Within HSE06, a Sb dopant on a Si site (Sb_Si) in low quartz (SiO2) (charge 0, spin 1/2, about C1 symmetry, nucleus: O with 2 Si at 1.62 to 1.63 Å, 3.32 Å from the atom with the most spin) is found to have an isotropic ¹⁷O HFCC of -10.7 MHz, an anisotropic ¹⁷O hyperfine coupling constant b (A∥ = a + 2b) of -1.48 MHz, an electric quadrupole interaction constant eQV_zz/h of O-17 of -5.32 MHz, an EFG asymmetry parameter η of 0.35, a net unpaired spin inside the atomic Voronoi polyhedron of 0.021 electrons and a local s-channel spin population (PAW-sphere projection) of 0.001 electrons.